DFT results

Si0.5Ge0.5(100)-(2×1), with one H on each dimer atom, N atom (in C4H13N2Si; bonded to 2 C and Si; one of 2 alike) of the adsorbed product of the step Si-H* + SiH(NMe2)3 → Si-SiH(NMe2)2* + HNMe2, coverage 0.82 per nm²
functional: r²SCAN+rVV10
remark: one random arrangement of the alloy; the product may have lower forms
r(N-C): 1.45 Å
r(N-Si): 1.72 Å
height above the topmost non-hydrogen atom of the adsorbate-free surface: 2.7 Å

the aqueous cleavage of the Si-N bond of Si(NH2)3-N(SiH3)2 (a cluster model of silicon nitride) by NH2O⁻, 3 further explicit waters, etchant at 1 mol/L, associative path
functional: LC-ωPBE-D3(BJ)/SMD//B3LYP-D4
remark: this method missed its lab check; ωB97M-V's Si-N barriers are far below those from measured etch rates
effective activation Gibbs energy at 25 °C (maximum rise above the lowest preceding minimum, reactants included): 67.6 kJ/mol
log10(k_Eyring/s⁻¹) per bond at 25 °C with 1 mol/L etchant: 1.0

tetragonal Hf₀.₅Zr₀.₅O₂:Ti (P42/nmc, Ti at 12.5% of cations), clamped to the polar phase's (001) plane at +2% biaxial strain, in its own lowest orientation, one quasi-random Hf14Zr14Ti4O64 cell
functional: DFT (PBEsol)
remark: the same calculation in r2SCAN+rVV10 missed its lab check; the tetragonal cell is distorted, and is tetragonal only on average
ΔE relative to the polar Pca2_1 film: 1.0 meV per formula unit

antipolar o-Hf₀.₅Zr₀.₅O₂ (Pbca) with 6.25% Lu cation substitution compensated by 1.56% vacancies on the O sublattice, clamped to the polar phase's (001) plane at +2% biaxial strain, in its own lowest orientation, one quasi-random Hf15Zr15Lu2O63 cell
functional: DFT (PBEsol)
remark: not checked against measurements
pseudocubic lattice parameter, shortest axis: 4.943 Å
second-longest pseudocubic lattice parameter: 5.146 Å
long-axis lattice parameter of the pseudocubic cell: 5.353 Å

Ge(100)-(2×1), with one Cl on each dimer atom, one impact of a neutral 25 eV Ar atom, incident along the normal, aimed at a point 0.1 Å from the highest atom, which is Cl, on a line that passes 0.10 Å from Cl 2.0 Å above the top and 0.69 Å from Ge at the top, slab at 0 K, depths below the host's highest atom, negative above it
functional: r²SCAN molecular dynamics
remark: one trajectory, not a mean
E_kin,proj(t = 70.6 fs): 0.90 eV
E_kin,proj(t = 99.7 fs): 0.89 eV
E_kin,proj(t = 129.7 fs): 0.89 eV

N,H-codoped monoclinic HfO₂ (P21/c) with N on 1.56% and H on 1.56% of anion sites, stress-free, Hf32O62NH cell
functional: DFT-LDA
remark: not checked against measurements
relative energy with respect to the ferroelectric Pca2_1 phase: -56.9 meV per formula unit

SiClF₂* → SiClF* + F* on Si/Ti-terminated Ti₅Si₃(0001)
functional: harmonic transition-state theory on optB88-vdW//rev-vdW-DF2
remark: the same calculation in rev-vdW-DF2 missed its lab check on barriers; the program warned about an electronic state; no saddle was found on the path
log10(k1/s⁻¹), forward step, T = 200 °C: 8.6
log10(k1/s⁻¹), forward step, T = 300 °C: 9.6
log10(k1/s⁻¹), forward step, T = 400 °C: 10.3
lg(k_rev/s⁻¹) at 300 °C, site-normalised, unit coverages: 0.8

surface reaction CF₂CCHC(CF₂)OH* → CF₂CCHC(CF₂)O* + H* over θ-CuAl₂(101) (Al/Cu termination)
functional: RPBE//rev-vdW-DF2
remark: not checked against measurements
reaction energy relative to isolated adsorbed species, without coadsorbate interactions: -0.77 eV

the aqueous cleavage of the Ti-O bond of TiF3-OTi(OH)3 (a cluster model of TiO2) by acid hydrolysis with H3O⁺, 3 further explicit waters, etchant at 1 mol/L, hydrolysis
functional: LC-ωPBE-D3(BJ)/SMD//B3LYP-D4
remark: this method missed its lab check; includes the metal's uptake of water; the metal may hold too few waters; forms with a further bridge, which can be much lower, were left out
Gibbs free energy of association of the separated reactants into the reactant complex at 25 °C: -33.7 kJ/mol
relative Gibbs free energy of the Ti–O cleavage TS at 25 °C (separated reactants = 0): 9.6 kJ/mol
relative free energy of the product complex (PC) at 25 °C, with the sum of the isolated reactants set to zero: 4.9 kJ/mol

gas-phase reaction Mo(MeCp)(CO)2(NO) + SiH(OSiH3)3 → MoH(CO)2(NO) + Si(OSiH3)3(cyclo[C(CH3)CHCHCHCH]), second reactant: a molecular model of a hydride; surface modeled: silica
functional: r²SCAN-D4//ωB97X-D3(BJ)
remark: not checked against measurements
enthalpy of reaction at 298 K: 291.5 kJ/mol

non-crystalline In-Zn oxide of metal composition In:Zn = 1:5, Zn atom (bonded to 4 O; 2.74 Å from the defect) at interstitial H (charge +1; as a hydroxyl; nearest metals Zn at 2.4 Å, Zn at 2.4 Å, Zn at 2.5 Å, In at 2.7 Å and Zn at 2.7 Å)
functional: DFT (r2SCAN)
remark: not checked against measurements; a learned potential made the glass; without the cell's charged background, about 0.2 eV higher per unit of positive charge; with the core hole its sign may differ
Zn 1s binding energy shift without final-state effects, relative to the Zn average in the defect-free film: -0.07 eV
initial-state chemical shift of the Zn 1s XPS binding energy from the same atom's defect-free value: 0.01 eV

reaction Rh(acac)(cod)* → Rh(CH3C(O)CHC(CH2)O)(cod)* + H* on Rh(211), acac: acetylacetonate, cod: 1,5-cyclooctadiene
functional: RPBE//rev-vdW-DF2
barrier height from the adsorbed reactant to the transition state: 0.58 eV
Ea,app (from the gas-phase reactant): 0.42 eV